Within B1WC, YLaNa2Te3S in Pm, monoclinic (remark: doubtful: it includes the strain energy of another functional's geometry) is found to have a ΔE_mix vs. P2/m Na2LaYS4 and P2/m Na2LaYTe4 of 35.25 meV atom⁻¹.

Within HSE06 hybrid DFT, YLaNa2Te2S2 in P2/m, monoclinic (remark: doubtful: it includes the strain energy of another functional's geometry) is found to have a ΔE_mix vs. P2/m Na2LaYS4 and P2/m Na2LaYTe4 of 74.34 meV atom⁻¹.